formula	space group	case	theory	remark	result
GaN(0001), with OH on three in four of the top Ga atoms and H2O on the rest	-	etch step *Ga + *OH + HBr(g) → *Ga-Br + H2O(g) (HBr turning OH into H2O), 1.05 nm² cell	HSE06-D3(BJ)//r²SCAN+rVV10	not checked against measurements; the polar slab has an unscreened field; the surface is metastable, as it has a lower form	most favorable ΔEr among the sites examined, with reactants and products both at infinite separation -0.85 eV
the aqueous cleavage of the Al-As bond of AlCl2(H2O)-AsH2 (a cluster model of AlAs) by H3PO4	-	3 further explicit waters, etchant at 1 mol/L, a second alternative to the lowest path found, a path on which the metal first binds the new group	ωB97M-V/SMD//B3LYP-D4	this method missed its lab check; the metal has fewer neighbors than in many solids, so may react far more easily than its film; the metal may hold too few waters; ωB97M-V's barriers on metals are below measured ones	Gibbs free energy of activation ΔG‡ at 25 °C for the greatest climb from the reactants or any previously reached minimum 22.5 kJ/mol
Co	Fm-3m	freestanding 1.84 nm thick membrane with (110) surface orientation, made, 15-monolayer film, J ∥ [1-10], 300 K	r²SCAN on rescaled PBEsol geometries	not checked against measurements; a lower magnetic state may have been missed	ballistic Landauer conductance per unit width at μ − EF = -0.2 eV 29.8 G₀/nm; ballistic Landauer conductance per unit width at μ − EF = -0.1 eV 28.8 G₀/nm; ballistic Landauer conductance per unit width at μ − EF = +0.1 eV 28.4 G₀/nm; ballistic Landauer conductance per unit width at μ − EF = +0.2 eV 29.3 G₀/nm
surface reaction PtF6* → PtF5* + F* over PtSi(011), Si-terminated, axes b < a < c, with a preadsorbed Pt density of 17.7 per nm²	-	slab area 1.58 × 10⁻¹⁴ cm² per cell	rev-vdW-DF2	-	length of the breaking Pt-F bond in the transition state 2.39 Å; magnitude of the TS imaginary frequency with the slab atoms held fixed 172 cm⁻¹; net QTAIM charge on the adsorbate in the transition state -1.43 e; zero-point energy contribution to the forward activation barrier -0.02 eV
MgO	Fm-3m	B on Mg's site next to Ti on Mg's site, charge +1, spin 1, about C1 symmetry, nucleus: O with 1 B at 1.39 Å, 3 Mg at 2.11 to 2.26 Å and 1 Ti at 2.25 Å, 2.25 Å from the atom with the most spin	r²SCAN on HSE06 geometries	in a test radical the isotropic part was over 25% off the all-electron value	isotropic hyperfine interaction with the oxygen-17 nucleus -10.3 MHz; electron–nuclear dipolar coupling constant T for ¹⁷O (A∥ = A_iso + 2T) 0.59 MHz
Ni2Al3	P-3m1	Hf diffusing by the vacancy mechanism, Hf_Ni + V_Ni start, lowest-energy pair with Hf on the Al site, rich limits from the elemental phases or spontaneous vacancy formation, competing phases ignored	PBEsol on r²SCAN geometries	the same calculation in r2SCAN missed its lab check; may not be converged with the cell's size; an upper bound; diffusion in real samples may be far faster	Ea for diffusion, equilibrium cv, Ni-rich 2.64 eV; Ea for diffusion, equilibrium cv, Al-rich 1.09 eV
homogeneous gas reaction in which PtF6 and SiH2I2 swap ligands to yield PtF5I and SiH2FI	-	-	ωB97X-D3(BJ)	-	length of the reacting Pt–F bond in the first reactant 1.82 Å; first-reactant Mayer bond order for the Pt–F bond that undergoes reaction 0.93; atomic charge of Pt in the first reactant from Hirshfeld population analysis 1.05 e; reacting Si-I bond distance in reactant 2 2.41 Å; Mayer bond order in reactant 2 of the Si–I bond involved in the reaction 1.18; Si Hirshfeld charge (reactant 2) 0.24 e
otherwise adsorbate-free GaSb(110) surface	-	reaction C2H5* + H* → C2H6(g) (recombinative desorption) at two top atoms that face each other across a trough (Ga-C2H5 and Sb-H), slab model with a 1.58 nm² lateral cell	RPBE//r²SCAN+rVV10	r2SCAN+rVV10 missed its lab check on barriers	ΔE‡ 1.04 eV; Ea,rev (from adsorbed products) 2.14 eV
hydroxylated hexagonal La2O3(0001) with a surface OH concentration of 10.0 × 10¹⁴ cm⁻²	-	reaction O-H* + O-ZrCl3* → (O)2ZrCl2* + HCl (later ligand exchange; following O-H* + ZrCl4 → O-ZrCl3* + HCl; the grafted Zr is bonded to one O and two OH of the surface), slab model with a 1.20 nm² lateral cell	r²SCAN+rVV10	may be largely strain; other bonds change too	d_Zr-O (new bond, final state) 1.98 Å
one S atom on free-standing monolayer 1H-WS2 with one S vacancy in the upper face	-	-	RPBE-D3(0) on r²SCAN+rVV10 geometries	r2SCAN+rVV10 missed the one such barrier measured; bonds of the sheet break open; the guest pulls one of the sheet's atoms from its place; the atom probably desorbs more easily than it passes; changing places with one of the sheet's atoms may be far easier; partly strain, at r2SCAN+rVV10's lattice constant	Eb (from above, from the landing site) 7.10 eV; Eb (from below, from the landing site) 3.29 eV
Si3N4/GaN stack with interfaces on the polar GaN faces	-	N atom (bonded to 1 H at 1.02 Å and 2 Si at 1.75 to 1.89 Å; 3.5 Å from the defect's centre; 1.9 Å into the amorphous Si3N4 from the interface at the N face (000-1) of GaN) at an N vacancy (charge -1; 5.3 Å into the amorphous Si3N4 from the interface at the N face (000-1) of GaN) in a stack	HSE06 ΔSCF	atoms' shifts narrowly missed their lab check; one small model of the interface; includes this model's interface dipole	shift in the nitrogen 1s core-electron binding energy from its mean inside the pristine GaN -0.18 eV
hydroxyl-terminated monoclinic HfO2(-111) with 2.3 terminal and 2.3 bridged OH per nm²	-	band of the bend of OH bonded to two Hf (the 3rd highest in wavenumber of 6 such; one mode per cell) at the reacting site after the step O-H* + TaCl5 → O-TaCl4* + HCl, computational cell 1.3 nm² in area	GGA-PBEsol	such values missed their lab check in r2SCAN+rVV10; the product may have lower forms	harmonic vibrational frequency 1025 cm⁻¹
rutile SnO2	-	Ir at the Sn position (Ir_Sn), charge +1, spin 1, about D2h symmetry, nucleus: Sn with 6 O at 2.06 to 2.08 Å, 5.87 Å from the atom with the most spin, mean of 4 alike	HSE	-	∫(ρ↑ − ρ↓) dV over the atom's Voronoi cell 0.000 electrons
amorphous Ga-Zn oxide (Ga:Zn = 1:2)	-	Zn atom (bonded to 4 O; 3.96 Å from the defect) at an O vacancy (charge +2; the missing O was bonded to 1 Ga and 3 Zn; nearest metals Zn at 2.5 Å, Zn at 2.7 Å, Zn at 2.8 Å, Zn at 2.9 Å and Ga at 3.0 Å)	r²SCAN	such values missed their lab check; a learned potential made the glass; includes a lasting rearrangement of the glass	⁶⁷Zn quadrupole coupling C_Q (eQV_zz/h) -18.1 MHz; EFG asymmetry parameter η 0.42
β-Si3N4(0001) with 6.0 NH2 and 6.0 NH per nm²	-	band of the N-H stretch of weakly hydrogen-bonded NH bonded to two Si (2 modes per cell) at the reacting site before the step Ru(chd)(CO)3 → Ru(chd)(CO)2* + CO (chd = 1,3-cyclohexadiene), 1.5 nm² cell	r²SCAN+rVV10	such values missed their lab check in r2SCAN+rVV10	ω_harm (intensity-weighted mean) 3394 cm⁻¹; harmonic wavenumber with deuterium substituted for hydrogen 2479 cm⁻¹
AlCl adsorbate on the RhAl(110) slab with mixed Al–Rh termination and a pre-existing O adlayer of 8.9 atoms/nm²	-	slab area 1.01 × 10⁻¹⁴ cm² per cell	r²SCAN+rVV10//rev-vdW-DF2	the same calculation in rev-vdW-DF2 missed its lab check on clean surfaces; the surface itself rearranges; the layer rearranges into a higher form than its reference, and a lower one may exist; may include a further rebuilding of the surface	surface binding energy of the adsorbate, Eb (negative if bound) -5.05 eV; coverage-induced change in adsorption energy from the clean surface (positive if weaker) -1.49 eV
O_i defect in amorphous In-Ga-Zn oxide, cation ratio In:Ga:Zn = 10:1:1	-	EF at the CBM, referenced to ½O2	HSE06 (relaxed in HSE06)	a learned potential made the glass; not checked against measurements, and a related check on crystals missed	std. dev. of formation energy over sites, q = 0 0.21 eV
ferroelectric LiTaO3	R3c	Cu interstitial (Cu_i)	r²SCAN with HSE06 band edges	a lower state may be missing; less sure for a partly filled d or f shell; the host's gap is unsure; the guest may have taken a host atom's site	trap level Et − Ev (2+/3+) 1.89 eV; trap depth Ec − Et (2+/3+) 3.55 eV; trap level Et − Ev (1+/2+) 2.85 eV; trap depth Ec − Et (1+/2+) 2.59 eV
OsAl	Pm-3m	freestanding 1.82 nm thick membrane with (111) surface orientation, made, thickness 21 atomic layers, two Al-terminated surfaces, T = 300 K, I ∥ [1-21]	r²SCAN	not checked against measurements	conductance per unit width in the ballistic limit 18.5 G₀/nm; ballistic conductance per unit cross-sectional area 0.789 ×10¹⁵ S/m²; per-area ballistic conductance ratio (G/A)/(G/A)_bulk 0.578; conductivity relative to bulk at the same constant relaxation time 0.318
Si	Fd-3m	ordered alloy with Ti substituting for 1 of 16 Si atoms, modeled as electrically neutral Si15Ti in a F-43m cell	r²SCAN	good to about 1 Å³	misfit volume per Ti solute atom with respect to the pure host 9.5 Å^3
Cu3Al	Pmmn	free-standing wire, 0.76 nm across and running along [100],, with a the shorter of a and b, 16 atoms per period, composition Al4Cu12	PBEsol on rescaled r²SCAN geometries	not checked against measurements	per-atom excess energy E_exc vs. bulk (0 K) 0.726 eV/atom; energy relative to bulk, normalised to the nominal surface area (T = 0 K) 1.86 J m-2
clean aluminum (111) surface	-	ordered monolayer of the phosphonic acid C12H24F3O3P (R-PO(OH)2 → RPO3H* + ½ H2, R = 12,12,12-trifluorododecyl), 3.63 molecules/nm², 1 per cell	BEEF-vdW on rev-vdW-DF2 geometries	this kind of calculation missed its lab check; such changes were mostly too negative; a thicker slab binds a little more weakly	work function shift ΔΦ on coating -0.79 eV
C2H4* dissociation to 2 CH2* on Rh(100)	-	-	r²SCAN+rVV10//rev-vdW-DF2	the same calculation in rev-vdW-DF2 missed its lab check	forward barrier Ea,fwd, referenced to the adsorbed reactant 1.15 eV; transition-state energy referenced to the vapour-phase reactant -0.51 eV
4H-SiC	-	Ag at the Si position (Ag_Si), 4H polytype, -3 charge state, Si site with 4 C neighbors at 1.88–1.89 Å	r²SCAN	such values missed their lab check; the frozen core may make Si's shifts 10 to 20% too large	initial-state Si 2p BE shift vs. the perfect crystal (avg. of 3 atoms, 3.0 Å from defect center) -1.34 eV; initial-state Si 2p BE shift vs. the perfect crystal (avg. of 6 atoms, 3.1 Å from defect center) -1.39 eV; initial-state Si 2p BE shift vs. the perfect crystal (avg. of 3 atoms, 3.2 Å from defect center) -1.41 eV